Calculated properties

DFT-PBE run on LiLaMo2O8 (space group I-4, tetragonal), under an applied pressure of 2 GPa (remark: doubtful) finished: mean electron mass = 3.76 m_e